TiTaGe (P31m); AM05; electronic DOS in a window of about ±0.4 eV centered on the Fermi energy 0.799 states/eV per atom